Calculated properties

Crystal; Space group; System; measured; Method; Result
1:2 ordered perovskite Ba₃CoNb₂O₉; -; -; -; r²SCAN; "mass per unit volume 6.48 g cm⁻³; decomposition energy (negative if stable) -38 meV/atom; cohesion energy 6.24 eV/atom"
Mn10Fe10B19; P1; -; -; r²SCAN; "mass per unit volume 6.67 g cm⁻³; decomposition energy (negative if stable) 30 meV/atom; cohesion energy 5.39 eV/atom; total DOS at the Fermi energy 0.42 per eV per atom"
AsI3; P-3; -; AsI3 (R-3): density = 4.69 g/cm³ (298 K); r²SCAN+D4; mass per unit volume 4.70 g cm⁻³
spinel MgIn₂O₄; -; -; -; GGA-PBEsol; mass per unit volume 5.89 g cm⁻³
monoclinic calcium rhodium palladium silicide Ca₂Rh₂PdSi; C2/m, monoclinic; -; -; r²SCAN; "mass per unit volume 6.68 g cm⁻³; decomposition energy (negative if stable) 30 meV/atom; cohesion energy 4.74 eV/atom; total DOS at the Fermi energy 0.48 per eV per atom"
RbNaBeF4; P3m1; -; -; r²SCAN; "mass per unit volume 3.25 g cm⁻³; decomposition energy (negative if stable) 29 meV/atom; cohesion energy 4.56 eV/atom"
cubic antiperovskite Mg₃SbN; -; -; -; GGA-PBE; "mass per unit volume 4.13 g cm⁻³; decomposition energy (negative if stable) -50 meV/atom; cohesion energy 3.10 eV/atom"
rhombohedral Al₂GeVO₆; R3̄, rhombohedral; -; -; r²SCAN; "mass per unit volume 4.88 g cm⁻³; decomposition energy (negative if stable) 120 meV/atom; cohesion energy 5.89 eV/atom"
tetragonal intermetallic RhIrIn₂; P4/mmm, tetragonal; -; -; r²SCAN; "mass per unit volume 13.13 g cm⁻³; decomposition energy (negative if stable) 16 meV/atom; cohesion energy 4.68 eV/atom; total DOS at the Fermi energy 0.30 per eV per atom"
TiV2O4; Cmmm; -; -; r²SCAN; "mass per unit volume 4.76 g cm⁻³; decomposition energy (negative if stable) 53 meV/atom; cohesion energy 6.35 eV/atom"
orthorhombic iron vanadium oxide FeVO₄; Cmmm, orthorhombic; -; FeVO4 (P-1): density = 3650 kg/m³; r²SCAN+U; mass per unit volume 4.03 g cm⁻³
rhombohedral silver barium strontium selenide Ag₂Ba₇Sr₂Se₈; R3̄m, rhombohedral; -; -; GGA-PBE; "mass per unit volume 4.96 g cm⁻³; decomposition energy (negative if stable) 25 meV/atom; cohesion energy 4.01 eV/atom; total DOS at the Fermi energy 0.17 per eV per atom"
monoclinic lithium iron oxide Li₅Fe₂O₇; C2/c, monoclinic; -; -; r²SCAN+U; "mass per unit volume 3.68 g cm⁻³; decomposition energy (negative if stable) 12 meV/atom"
orthorhombic Cs₅Nb₂S₄Br₉; Immm, orthorhombic; -; -; r²SCAN+rVV10; "mass per unit volume 4.19 g cm⁻³; decomposition energy (negative if stable) -13 meV/atom; cohesion energy 3.70 eV/atom"
CsHgCl3; Pnma; -; -; r²SCAN+rVV10; "mass per unit volume 4.80 g cm⁻³; cohesion energy 2.59 eV/atom"
orthorhombic lead gallium oxide PbGa₂O₄; Ama2, orthorhombic; -; -; r²SCAN+rVV10; "mass per unit volume 6.61 g cm⁻³; decomposition energy (negative if stable) 28 meV/atom; cohesion energy 4.81 eV/atom"
Li3Sb; Fm-3m; -; density = 3.29 g/cm³ (β); r²SCAN; "mass per unit volume 3.38 g cm⁻³; decomposition energy (negative if stable) 10 meV/atom; cohesion energy 2.55 eV/atom"
orthorhombic calcium gold antimonide Ca₂AuSb; Cmcm, orthorhombic; -; -; r²SCAN+rVV10; "mass per unit volume 5.60 g cm⁻³; decomposition energy (negative if stable) 163 meV/atom; cohesion energy 3.63 eV/atom; total DOS at the Fermi energy 0.31 per eV per atom"
hexagonal lanthanum rhodium boride La₃Rh₃B₂; P6̄2m, hexagonal; spin polarisation off; -; r²SCAN; "mass per unit volume 7.48 g cm⁻³; cohesion energy 5.61 eV/atom; total DOS at the Fermi energy 0.58 per eV per atom"
monoclinic SbSCl; Pm, monoclinic; -; -; r²SCAN+D4; "mass per unit volume 3.68 g cm⁻³; decomposition energy (negative if stable) 69 meV/atom"
EuIr4Si3; P4/mmm; -; -; GGA-PBE; "mass per unit volume 12.74 g cm⁻³; decomposition energy (negative if stable) 7 meV/atom; cohesion energy 6.43 eV/atom; total DOS at the Fermi energy 0.55 per eV per atom"
orthorhombic DyAlO₃; -; -; density = 7.702 g/cm³ (perovskite, from unit-cell volume); HSE; "mass per unit volume 7.80 g cm⁻³; decomposition energy (negative if stable) 0 meV/atom"
monoclinic lithium nickel oxide LiNiO₂; C2/m, monoclinic; -; LiNiO2 (R-3m): density = 4.78 g/cm³; r²SCAN+rVV10; "mass per unit volume 4.94 g cm⁻³; decomposition energy (negative if stable) 19 meV/atom; cohesion energy 4.64 eV/atom; total DOS at the Fermi energy 0.14 per eV per atom"
monoclinic lithium iridium oxide Li₄IrO₄; P2/m, monoclinic; -; -; r²SCAN; "mass per unit volume 5.55 g cm⁻³; decomposition energy (negative if stable) 98 meV/atom; cohesion energy 4.36 eV/atom; total DOS at the Fermi energy 0.22 per eV per atom"